DFT results

| Crystal | Space group | System | Theory | Result | measured |
|---|---|---|---|---|---|
| AlMnSi<sub>2</sub> | Cmc2<sub>1</sub> | - | r2SCAN meta-GGA | mass density 4.38 g/cm3; decomposition energy (negative if stable) 190 meV/atom; E<sub>coh</sub> per atom 4.09 eV/atom | - |
| Ga<sub>2</sub>SrGeN<sub>4</sub> | I-42m | - | r2SCAN meta-GGA | mass density 5.76 g/cm3; decomposition energy (negative if stable) 205 meV/atom; E<sub>coh</sub> per atom 4.30 eV/atom | - |
| MoGa<sub>2</sub>O<sub>5</sub> | P-1 | - | r2SCAN meta-GGA | mass density 5.77 g/cm3; decomposition energy (negative if stable) 44 meV/atom; E<sub>coh</sub> per atom 5.24 eV/atom | - |
| AsSe<sub>2</sub> | P2<sub>1</sub> | - | r2SCAN+rVV10 | mass density 5.10 g/cm3; decomposition energy (negative if stable) 21 meV/atom; E<sub>coh</sub> per atom 2.91 eV/atom | - |
| Ta<sub>2</sub>SbO<sub>7</sub> | R-3 | - | r2SCAN+rVV10 | mass density 7.63 g/cm3; decomposition energy (negative if stable) 313 meV/atom; E<sub>coh</sub> per atom 6.29 eV/atom; total DOS at the Fermi energy 0.19 per eV per atom | - |
| NbNi<sub>3</sub>O<sub>6</sub> | R3 | - | r2SCAN+U | mass density 5.94 g/cm3; decomposition energy (negative if stable) 71 meV/atom; total DOS at the Fermi energy 0.26 per eV per atom | - |
| NiLa<sub>3</sub>O<sub>4</sub> | R-3m | - | r2SCAN meta-GGA | mass density 6.82 g/cm3; decomposition energy (negative if stable) 49 meV/atom; E<sub>coh</sub> per atom 6.54 eV/atom; total DOS at the Fermi energy 0.14 per eV per atom | - |
| PtLa<sub>2</sub>Se | Cmcm | - | r2SCAN meta-GGA | mass density 8.42 g/cm3; decomposition energy (negative if stable) 50 meV/atom; total DOS at the Fermi energy 0.58 per eV per atom | - |
| FeNi<sub>2</sub>O<sub>3</sub> | C2/c | - | r2SCAN+U | mass density 6.41 g/cm3 | - |
| FeGe2 | Fm-3m | - | r2SCAN meta-GGA | mass density 6.92 g/cm3; decomposition energy (negative if stable) 244 meV/atom; E<sub>coh</sub> per atom 3.93 eV/atom; total DOS at the Fermi energy 0.53 per eV per atom | FeGe2 (tetragonal, I4/mcm): density = 7.7 g/cm³ |
| ScPdZnF<sub>7</sub> | P-1 | - | r2SCAN meta-GGA | mass density 4.44 g/cm3; decomposition energy (negative if stable) 19 meV/atom; E<sub>coh</sub> per atom 4.46 eV/atom | - |
| BiCuO2F | Cc | - | r2SCAN+rVV10 | mass density 8.34 g/cm3; E<sub>coh</sub> per atom 4.04 eV/atom | - |
| FeNbHfC | I4mm | - | r2SCAN meta-GGA | mass density 10.12 g/cm3; E<sub>coh</sub> per atom 6.69 eV/atom; total DOS at the Fermi energy 0.46 per eV per atom | - |
| AgNbLa<sub>2</sub> | P4/nmm | - | DFT (PBEsol) | mass density 7.65 g/cm3; total DOS at the Fermi energy 1.16 per eV per atom | - |
| Ba<sub>3</sub>Sb<sub>2</sub>P<sub>4</sub> | P4/mmm | - | r2SCAN meta-GGA | mass density 4.26 g/cm3; decomposition energy (negative if stable) 326 meV/atom; E<sub>coh</sub> per atom 3.40 eV/atom; total DOS at the Fermi energy 0.37 per eV per atom | - |
| TcSi<sub>3</sub> | Cmce | - | r2SCAN meta-GGA | mass density 4.87 g/cm3; E<sub>coh</sub> per atom 5.11 eV/atom; total DOS at the Fermi energy 0.47 per eV per atom | - |
| CoV | Pm-3m | - | r2SCAN meta-GGA | mass density 7.57 g/cm3; decomposition energy (negative if stable) -48 meV/atom; E<sub>coh</sub> per atom 4.85 eV/atom; total DOS at the Fermi energy 0.42 per eV per atom | - |
| TiPb<sub>3</sub>O<sub>4</sub> | Cm | - | r2SCAN+U+rVV10 | mass density 8.76 g/cm3; decomposition energy (negative if stable) 55 meV/atom; total DOS at the Fermi energy 0.08 per eV per atom | - |
| SiNH | Pmn2<sub>1</sub> | - | r2SCAN meta-GGA | mass density 2.08 g/cm3; E<sub>coh</sub> per atom 4.66 eV/atom | - |
| Zn<sub>3</sub>O<sub>2</sub>S | Cc | - | r2SCAN+rVV10 | mass density 5.21 g/cm3; decomposition energy (negative if stable) 66 meV/atom; E<sub>coh</sub> per atom 3.67 eV/atom | - |
| Zn<sub>4</sub>Hf<sub>5</sub> | I4/mmm | - | r2SCAN meta-GGA | mass density 11.66 g/cm3; decomposition energy (negative if stable) 6 meV/atom; E<sub>coh</sub> per atom 4.41 eV/atom; total DOS at the Fermi energy 0.37 per eV per atom | - |
| PtMn<sub>3</sub>Si<sub>4</sub> | R3 | - | r2SCAN meta-GGA | mass density 7.83 g/cm3; decomposition energy (negative if stable) 94 meV/atom; E<sub>coh</sub> per atom 4.59 eV/atom; total DOS at the Fermi energy 0.61 per eV per atom | - |
| NaSbBrF3 | R-3 | - | r2SCAN meta-GGA | mass density 3.70 g/cm3; E<sub>coh</sub> per atom 3.49 eV/atom | - |
| CoMnSe3 | Pmn21 | - | r2SCAN+rVV10 | mass density 6.28 g/cm3; decomposition energy (negative if stable) 55 meV/atom; E<sub>coh</sub> per atom 3.85 eV/atom; total DOS at the Fermi energy 0.22 per eV per atom | - |
| MnAl2Sn | P-1 | - | r2SCAN meta-GGA | mass density 4.83 g/cm3; decomposition energy (negative if stable) 46 meV/atom | - |
| LaInGa2O6 | P212121 | - | r2SCAN meta-GGA | mass density 6.75 g/cm3; E<sub>coh</sub> per atom 5.29 eV/atom | - |
| TaInS<sub>4</sub> | P6<sub>3</sub>/mmc | - | r2SCAN+rVV10 | mass density 5.58 g/cm3; decomposition energy (negative if stable) 250 meV/atom; E<sub>coh</sub> per atom 4.58 eV/atom; total DOS at the Fermi energy 0.61 per eV per atom | - |
| Mo<sub>2</sub>CoS<sub>4</sub> | C2/m | - | r2SCAN meta-GGA | mass density 5.69 g/cm3; decomposition energy (negative if stable) 94 meV/atom; E<sub>coh</sub> per atom 4.72 eV/atom; total DOS at the Fermi energy 0.47 per eV per atom | - |
| AuCAs | P-1 | - | r2SCAN+rVV10 | mass density 9.14 g/cm3; decomposition energy (negative if stable) 71 meV/atom; E<sub>coh</sub> per atom 4.80 eV/atom; total DOS at the Fermi energy 0.18 per eV per atom | - |
| Pd<sub>3</sub>NbTe<sub>3</sub> | Pnma | - | r2SCAN+rVV10 | mass density 8.77 g/cm3; decomposition energy (negative if stable) 35 meV/atom; E<sub>coh</sub> per atom 4.38 eV/atom; total DOS at the Fermi energy 0.47 per eV per atom | - |
| Ca5Au2O8 | P-1 | no spin | r2SCAN meta-GGA | mass density 5.52 g/cm3; E<sub>coh</sub> per atom 4.85 eV/atom | - |
| Co<sub>3</sub>FeLu<sub>4</sub>C<sub>4</sub> | P-4m2 | - | r2SCAN meta-GGA | mass density 9.42 g/cm3; decomposition energy (negative if stable) 33 meV/atom; E<sub>coh</sub> per atom 5.92 eV/atom; total DOS at the Fermi energy 0.42 per eV per atom | - |